Calculated properties

CaMg2Si3 (P6/mmm) (wavelength: 250, thickness: 10) was studied in GGA-PBEsol, where its lowest principal plasma energy equals 5.88 eV, its reflectivity at 250 nm equals 74 %, its −Re(ε)/Im(ε) at a wavelength of 250 nm equals 1.65, its L* equals 79, its a* equals 3 and its yellowness (b*) equals -6.

CdHg₂ (P6/mmm) (wavelength: 633, thickness: 10) was studied in r2SCAN meta-GGA, where its lowest principal plasma energy equals 6.32 eV, its reflectivity at 633 nm equals 60 %, its −Re(ε)/Im(ε) at a wavelength of 633 nm equals 0.12, its L* equals 86, its a* equals -4 and its yellowness (b*) equals -4.

Within r2SCAN+rVV10, NaTe (P6₃/mmc) is found to have a lowest principal plasma energy of 1.28 eV, a solar absorption efficiency of a flat surface of 58 %, a −Re(ε)/Im(ε) at a wavelength of 633 nm of 9.09, a reflectivity at 633 nm of 39 %, a visible light transmission (VLT) at 10 nm film thickness of 95 % and an absolute reflectance anisotropy between polarizations at 633 nm of 87 points.

Within r2SCAN meta-GGA, Ba₂TlTeO₆ (R3̄) is found to have a lowest principal plasma energy of 2.80 eV, a solar absorption efficiency of a flat surface of 73 % and a visible light transmission (VLT) at 200 nm film thickness of 7 %.

AgS (P63/mmc) was studied in r2SCAN meta-GGA, where its lowest principal plasma energy equals 0.99 eV, its solar absorption efficiency of a flat surface equals 64 % and its visible light transmission (VLT) at 200 nm film thickness equals 7 %.

SiSb (P4/nmm) (wavelength: 633, thickness: 10) was studied in GGA-PBEsol, where its lowest principal plasma energy equals 8.70 eV, its reflectivity at 633 nm equals 74 %, its −Re(ε)/Im(ε) at a wavelength of 633 nm equals 0.62, its L* equals 89, its a* equals 2 and its yellowness (b*) equals -6.

Within r2SCAN meta-GGA, Zn₅La₂Ca₃Se₄ (R3̄m) (wavelength: 633, thickness: 10) is found to have a lowest principal plasma energy of 0.33 eV, a reflectivity at 633 nm of 39 %, a −Re(ε)/Im(ε) at a wavelength of 633 nm of 0.00, a L* of 68, an a* of 0.00 and a yellowness (b*) of 9.

Within r2SCAN+rVV10, TlCsI₃ (Cm) is found to have a lowest principal plasma energy of 0.02 eV, a solar absorption efficiency of a flat surface of 66 %, a −Re(ε)/Im(ε) at a wavelength of 633 nm of 0.00 and a reflectivity at 633 nm of 38 %.

Within r2SCAN+rVV10, Li₃AsI (P6₃/mmc) is found to have a lowest principal plasma energy of 0.24 eV, a solar absorption efficiency of a flat surface of 68 %, a −Re(ε)/Im(ε) at a wavelength of 633 nm of 0.00 and a reflectivity at 633 nm of 36 %.

Within GGA-PBEsol, In₂Mg (I4/mmm) (wavelength: 633, thickness: 10) is found to have a lowest principal plasma energy of 8.16 eV, a ratio of the two largest principal plasma energies (smaller/larger) of 1, a reflectivity at 633 nm of 91 %, a −Re(ε)/Im(ε) at a wavelength of 633 nm of 2.86, a L* of 96 and an a* of 0.00.

K4Cd6As5 (I4/mmm) (wavelength: 1550, thickness: 10) was studied in r2SCAN meta-GGA, where its lowest principal plasma energy equals 0.33 eV, its ratio of the two largest principal plasma energies (smaller/larger) equals 1, its spectral width of the transparent region above the lowest plasmon frequency equals 0.00 eV, its reflectivity at 1550 nm equals 43 %, its −Re(ε)/Im(ε) at a wavelength of 1550 nm equals 0.00 and its L* equals 67.

AlPdMg₂ (P6₃/mmc) (wavelength: 532, thickness: 10) was studied in GGA-PBEsol, where its lowest principal plasma energy equals 4.01 eV, its reflectivity at 532 nm equals 55 %, its −Re(ε)/Im(ε) at a wavelength of 532 nm equals 0.34, its L* equals 81, its a* equals 7 and its yellowness (b*) equals 3.

SrCu2Ga (R-3m) (wavelength: 633, thickness: 10) was studied in r2SCAN+rVV10, where its lowest principal plasma energy equals 2.51 eV, its ratio of the two largest principal plasma energies (smaller/larger) equals 1, its spectral width of the transparent region above the lowest plasmon frequency equals 0.00 eV, its reflectivity at 633 nm equals 72 %, its −Re(ε)/Im(ε) at a wavelength of 633 nm equals 1.47 and its L* equals 82.

Within GGA-PBEsol, TlSr₂Ba₂ (I4/mmm) (wavelength: 555, thickness: 10) is found to have a lowest principal plasma energy of 1.26 eV, a ratio of the two largest principal plasma energies (smaller/larger) of 1, a reflectivity at 555 nm of 56 %, a −Re(ε)/Im(ε) at a wavelength of 555 nm of 0.57, a L* of 79 and an a* of 3.

Within r2SCAN meta-GGA, Al₈Au₃Pt (Pm3̄m) is found to have a lowest principal plasma energy of 7.45 eV, a solar absorption efficiency of a flat surface of 23 %, a −Re(ε)/Im(ε) at a wavelength of 633 nm of 4.17, a reflectivity at 633 nm of 88 %, a visible light transmission (VLT) at 10 nm film thickness of 72 % and an absolute reflectance anisotropy between polarizations at 633 nm of 0 points.

LuTe (P6̄m2) was studied in r2SCAN+rVV10, where its lowest principal plasma energy equals 2.82 eV, its solar absorption efficiency of a flat surface equals 65 %, its −Re(ε)/Im(ε) at a wavelength of 532 nm equals 0.00, its reflectivity at 532 nm equals 35 % and its visible light transmission (VLT) at 10 nm film thickness equals 42 %.

Cu₄K₃Se₄ (P6̄m2) was studied in r2SCAN+rVV10, where its lowest principal plasma energy equals 0.15 eV, its solar absorption efficiency of a flat surface equals 68 %, its −Re(ε)/Im(ε) at a wavelength of 633 nm equals 0.00 and its reflectivity at 633 nm equals 7 %.

Cd₂CaLi (Fm3̄m) (wavelength: 350, thickness: 10) was studied in GGA-PBEsol, where its lowest principal plasma energy equals 6.09 eV, its ratio of the two largest principal plasma energies (smaller/larger) equals 1, its reflectivity at 350 nm equals 46 %, its −Re(ε)/Im(ε) at a wavelength of 350 nm equals 0.42, its L* equals 89 and its a* equals -2.

Within GGA-PBEsol, Ir₃Lu₂Li₇ (P4/mmm) (wavelength: 633, thickness: 10) is found to have a lowest principal plasma energy of 3.36 eV, a ratio of the two largest principal plasma energies (smaller/larger) of 1, a reflectivity at 633 nm of 65 %, a −Re(ε)/Im(ε) at a wavelength of 633 nm of 0.88, a L* of 81 and an a* of 2.

Ca₃NaF₆ (R3̄m) was studied in r2SCAN meta-GGA, where its lowest principal plasma energy equals 0.01 eV and its solar absorption efficiency of a flat surface equals 61 %.

NiTe (F4̄3m) was studied in r2SCAN+rVV10, where its lowest principal plasma energy equals 6.71 eV, its solar absorption efficiency of a flat surface equals 26 %, its −Re(ε)/Im(ε) at a wavelength of 633 nm equals 0.97, its reflectivity at 633 nm equals 65 %, its visible light transmission (VLT) at 10 nm film thickness equals 50 % and its absolute reflectance anisotropy between polarizations at 633 nm equals 0 points.

Within GGA-PBEsol, In₇Nb₂C (R3̄m) (wavelength: 633, thickness: 10) is found to have a lowest principal plasma energy of 4.12 eV, a ratio of the two largest principal plasma energies (smaller/larger) of 1, a reflectivity at 633 nm of 81 %, a −Re(ε)/Im(ε) at a wavelength of 633 nm of 1.13, a L* of 92 and an a* of -1.

Within GGA-PBEsol, InMgLi (P6₃/mmc) (wavelength: 800, thickness: 10) is found to have a lowest principal plasma energy of 6.08 eV, a ratio of the two largest principal plasma energies (smaller/larger) of 0.90, a reflectivity at 800 nm of 81 %, a −Re(ε)/Im(ε) at a wavelength of 800 nm of 1.37, a L* of 89 and an a* of 2.

Rb₂C₆H (P3̄m1) was studied in r2SCAN+rVV10, where its lowest principal plasma energy equals 0.47 eV, its solar absorption efficiency of a flat surface equals 50 %, its −Re(ε)/Im(ε) at a wavelength of 1064 nm equals 4.68, its reflectivity at 1064 nm equals 65 %, its visible light transmission (VLT) at 10 nm film thickness equals 97 % and its absolute reflectance anisotropy between polarizations at 1064 nm equals 85 points.